crystal; symmetry; case; functional; remark; result
amorphous SiOCN with 11% H (modelled as Si40O40N18C10H14); -; reaction Si-N + NH3 → Si-NH2 + H-N of one molecule with one Si-N bond, at one 1.77 Å bond picked as typical, with the attacked Si bonded to 1 O and 3 N, and the leaving N to 3 Si at angles of 119° and 122° to the bond; r2SCAN+rVV10; "not checked against measurements; the glass is a bond-switching model"; energy of the pre-reaction complex relative to the gas-phase molecule and the bare glass -0.52 eV
Al₂O₃; No. 167; corundum lattice, sheared along [11̄00] on the (112̄0) plane, remaining stresses kept at zero; r2SCAN; -; "Cauchy shear stress at 1.4% shear strain 2.34 GPa; Cauchy shear stress at 3.5% shear strain 5.81 GPa; Cauchy shear stress at 7% shear strain 11.3 GPa; Cauchy shear stress at 10.5% shear strain 16.0 GPa; Cauchy shear stress at 14% shear strain 19.5 GPa"
the gas-phase ligand exchange SnCl4 + SiH2Cl2 → SnHCl3 + SiHCl3; -; -; ωB97M-V//ωB97X-D3(BJ); not checked against measurements; activation enthalpy at 298 K relative to the separated reactants on the singlet surface 131.4 kJ/mol
HfZrO₄; No. 7; Nᵢ, polar orthorhombic phase, Hf and Zr in alternate (001) planes, charge +1, atom: N with 2 O at 1.41 to 1.51 Å, 1 Zr at 2.10 Å and 1 Hf at 2.17 Å, part of the defect; PBEsol ΔSCF on r2SCAN geometries; such values missed their lab check; N 1s binding energy minus that of nitrogen substituting for oxygen in charge state -1 5.38 eV
Cl-covered NiAl(110) (1.1 Cl/nm² on the terrace); -; etch step *Ni + *Cl → NiCl(g) (the Ni is an adatom, and takes Cl from the terrace), 0.92 nm² surface cell; r2SCAN+rVV10; -; TS Bader partial charge on the reacting Cl atom -0.76 e
reactant complex of the gas-phase ligand exchange RhCp(CO)2 + AlH3 → RhH(CO)2 + AlH2Cp; -; S = 0; PBE0-D3(BJ)//ωB97X-D3(BJ); not checked against measurements; enthalpy at 298 K with respect to the infinitely separated reactants -70.1 kJ/mol
the reaction RuO2* → RuO* + O* on Al-terminated RuAl(100) precovered with 20.5 O per nm²; -; 1.07 nm² cell; RPBE//rev-vdW-DF2; "the layer has a lower arrangement that the search missed; the surface itself rearranges; the layer rearranges into a higher form than its reference, and a lower one may exist; may include a further rebuilding of the surface; no saddle, and the path may rise further"; energy of the highest point on the proposed path relative to the gas-phase reactant 1.76 eV
gas-phase conversion of SiCl₄ to SiHCl₂SiCl₃ via silylation by SiH₂Cl₂ with release of HCl; -; -; CCSD(T)//ωB97X-D3(BJ); not checked against measurements; ΔrH(298 K) 91.9 kJ/mol
Zn(C₂H₅)* + H* → Zn* + C₂H₆* on the W(110) surface; -; -; rev-vdW-DF2; "this method missed its lab check; a lower path, on which other bonds change too, may exist"; barrier height from the separately adsorbed reactants 1.48 eV
the gas-phase reaction GaH2(OiPr) → GaH2(OH) + propene; -; -; transition-state theory on r2SCAN-D4//PBE0-D3(BJ); not checked against measurements; "log10 of the high-pressure-limit unimolecular rate constant k∞ in s⁻¹ at 200 °C -12.5; log10 of the high-pressure-limit unimolecular rate constant k∞ in s⁻¹ at 300 °C -7.8; log10 of the high-pressure-limit unimolecular rate constant k∞ in s⁻¹ at 400 °C -4.6"
a-InGaZnO₄; -; In atom (bonded to 5 O at 2.05 to 2.30 Å), quenched sample no. 4, free of defects; LAK on r2SCAN geometries; "such values missed their lab check, which had only other elements; a learned potential made the glass; the sign means little, as η is near 1"; C_Q (e²qQ/h) of ¹¹⁵In 239 MHz
B on N's site beside a vacancy of N in free-standing monolayer h-BN; -; -; HSE06; "depends on the cell's size; not checked against measurements"; "formation energy when neutral (from α-B and N2 gas) 13.06 eV; zero-charge formation energy in B-rich growth conditions 7.72 eV; zero-charge formation energy in N-rich growth conditions 15.73 eV"
HfAl₂O₅ (amorphous); -; one H2O molecule; rev-vdW-DF2 on r2SCAN+rVV10 geometries; "not checked against measurements; a learned potential made the glass; for the intact gas, which may also react with the glass; in some cells counted from a lower form of the glass"; dissolution energy at the most favourable site (referenced to the free gas, negative for binding, 5-cell median) -0.31 eV
atomic nitrogen adsorbed as a layer on Al-terminated Al₃Ti(110); -; surface cell area 1.4 nm²; rev-vdW-DF2; "the surface itself rearranges; lies above a mixture of thinner and denser layers in rev-vdW-DF2"; "work function at a coverage of 6.4 per nm² 4.44 eV; q_Bader per adsorbate (average, 6.4 nm⁻²) -2.19 e; work function at a coverage of 8.6 per nm² 4.41 eV; q_Bader per adsorbate (average, 8.6 nm⁻²) -2.19 e"
C; No. 227; Clᵢ, defect charge -1, concentration 1e20 cm⁻³, carrier-phonon scattering not included; r2SCAN + T-matrix and Boltzmann transport; this method missed its lab check on dopants that give free carriers; "phonon thermal conductivity at 200 K 1200 W m-1 K-1; phonon thermal conductivity at 400 K 457 W m-1 K-1; phonon thermal conductivity at 600 K 373 W m-1 K-1"
surface reaction SiFI* → SiF* + I* on the Si-terminated MnP-type RhSi(011) surface (axes b < a < c); -; -; rev-vdW-DF2; this method missed its lab check; activation barrier relative to the adsorbed reactant 0.38 eV
gaseous FeOF2; -; name: difluorooxoiron; ωB97X-D3(BJ); -; zero-point energy 0.186 eV
Ga₂O₃ in its bulk form; C2/m; etch reaction 1/2 Ga2O3(s) + 3 HCl(g) + 2 PMe3(g) → GaCl3(PMe3)2(g) + 1.5 H2O(g); rev-vdW-DF2//r2SCAN+rVV10; only r2SCAN+rVV10 has a lab check's verdict; net reaction energy per atom removed -2.35 eV
H₂F₃⁻ attack on cluster-modeled low-k organosilicate (Si(CH₃)(OH)₂-OSiH₃) in water with Si-O bond rupture; -; with 3 extra explicit water molecules and 1 M etchant, via an associative route; PBE0-D3(BJ)/SMD//B3LYP-D4; "this method missed its lab check; the change with temperature is unreliable"; base-10 logarithm of the per-bond Eyring rate in s⁻¹ at 80 °C and an etchant concentration of 1 mol L⁻¹ 2.4
fifth transition state in the aqueous oxidation of the Si-H bond of Si(NH2)3-H (a cluster model of hydrogen-rich nitride or polysilazane) by H2O2; -; "3 further explicit waters, etchant at 1 mol/L, multistep oxidation; at this point: H-O forms, Si-H breaks, O-O breaks and H transfer"; B3LYP-D4/C-PCM; -; "distance between the central Si and the leaving H 1.604 Å; modulus of the imaginary frequency ωi 676 cm^-1"
ZrNi2Si2; I4/mmm; -; TASK; not checked against measurements; "ρ₀λ product along a (constant mean free path approximation) 11.8 ×10⁻¹⁶ Ω m²; resistivity–mean free path product for transport along c, constant-λ approximation 7.19 ×10⁻¹⁶ Ω m²; direction-averaged ρ₀λ product (constant mean free path approximation) 9.75 ×10⁻¹⁶ Ω m²"
gaseous PFBr2; -; name: dibromofluorophosphine; ωB97M-V//ωB97X-D3(BJ); -; E(cation//cation) − E(cation//neutral) -0.53 eV
2H-WS2; P63/mmc; interstitial Zn, with the pure elements as reservoirs; r2SCAN+rVV10 with HSE06 band edges; "a lower state may be missing; not checked against measurements"; "ΔHf (EF = E_VBM + Eg/2) 1.95 eV; stable charge state q at midgap EF 1 e"
O-site vacancy in amorphous quaternary In–Ga–Zn–O, In:Ga:Zn = 1:4:1; -; 174-atom cell, configuration 4; DD-PBE0; "a learned potential made the glass; not checked against measurements"; CTL (+2/0) depth from the CBM, most stable site at each charge 0.74 eV
Σ11 (113)[1-10] symmetric tilt grain boundary in rock-salt ZrN; -; -; PBEsol + Landauer transport; the same calculation in r2SCAN missed its lab check on pure metals' clean boundaries; "RA product 4.43 fΩ m²; R̄ 83.1 %; Landauer–Büttiker conductance per unit area 0.1877 ×10¹⁵ S/m²"
NbC; No. 225; Moᵢ; optB86b-vdW on r2SCAN geometries; not checked against measurements; impurity formation energy of Mo with μ_Mo = E_bulk(Mo) 9.39 eV
amorphous HfO₂ with 6.7 OH/nm²; -; "tetrakis(tert-butoxo)hafnium adsorbed on a full inhibitor layer of butanethiol (bound by BuSH + OH* → C4H9S* + H2O; 3.3 per nm²), less one molecule per cell,, surface cell area 1.19 nm², p = 10 Pa"; transition-state theory on optB88-vdW//r2SCAN+rVV10; "not checked against measurements; crowded by its periodic images; one patch of a glass that a learned potential made; with estimated vibrations"; common logarithm of the fraction of sites occupied by the intact molecule at equilibrium at 250 °C, disregarding reactions -4.1
zincblende SiGe; No. 216; (B_Si–V_Si) defect complex, an ordered alloy, charge 0, spin 1/2, about Cs symmetry, nucleus: Si with 4 Ge at 2.41 Å, 6.1 Å from the atom with the most spin; r2SCAN on HSE06 geometries; -; net spin within the atom's Voronoi cell 0.014 electrons
the reaction SiHN(C(CH3)(NCH3))(CH3)* → SiN(C(CH3)(NCH3))(CH3)* + H* on Ru(10-15); -; -; rev-vdW-DF2; not checked against measurements; ΔEr (each adsorbed species calculated separately) -0.54 eV
rutile SnO₂; -; (V_Sn–Hᵢ) defect complex, lowest-energy configuration for each charge state; r2SCAN; not checked against measurements; "relaxation volume of the defect with charge -2, electron chemical potential at the VBM 6.2 Å^3; Ω_rel for q = -2 with EF at the conduction-band minimum -11.0 Å^3"
reaction HMe-amd* → Me-amd* + H* on Ir(111); -; HMe-amd: N,N'-dimethylacetamidine, Me-amd: N,N'-dimethylacetamidinate; harmonic transition-state theory on optB88-vdW//rev-vdW-DF2; the same calculation in rev-vdW-DF2 missed its lab check on barriers; "log10(kf/s⁻¹) at 200 °C 9.2; log10(kf/s⁻¹) at 300 °C 10.1; log10(kf/s⁻¹) at 400 °C 10.7; lg(k_rev/s⁻¹) at 300 °C, site-normalised, unit coverages 5.6; log10 of the reactive sticking coefficient at 300 °C 0.0"
Si(100)-(2×1):H with H–Si–Si–H dimers; -; "surface Si atom (bonded to H and 3 Si, and to B of the adsorbate; 0.1 Å below the adsorbate-free surface's top heavy atom) beside intact adsorbed BH3, at a coverage of 0.85/nm²"; r2SCAN+rVV10; -; "Si–H bond length 1.64 Å; length of the shortest silicon–silicon bond 2.34 Å; maximum Si–Si bond length 2.44 Å; Si–B bond length to the adsorbate 2.24 Å"